[HSE06 hybrid DFT] Cs12Ag6BiTa5Te24 (F222): calculated Eg (with SOC) = 0.74 eV
[HSE06+D3] MgCd2ZnGe4N8 (Pc): calculated Eg (with SOC) = 3.09 eV, mass density = 6.21 g/cm^3, energy relative to the most stable decomposition products = 26 meV atom⁻¹